First-principles data

SrAgP (space group P63/mmc) by r2SCAN shifted to the HSE06 gap → calculated offset of the absorption onset above the band gap 0.04 eV, E_onset (direct absorption, α = 10/μm) 2.19 eV, direct-transition absorption coefficient α(589 nm) 8.5 per μm, ideal solar cell efficiency η (thickness L = 0.5 μm, direct absorption) 27.7 %
orthorhombic CuAlSeS (space group I212121) by r2SCAN shifted to the HSE06 gap → calculated offset of the absorption onset above the band gap 0.15 eV, E_onset (direct absorption, α = 10/μm) 3.84 eV, direct-transition absorption coefficient α(589 nm) 0.00 per μm, ideal solar cell efficiency η (thickness L = 0.5 μm, direct absorption) 7.3 %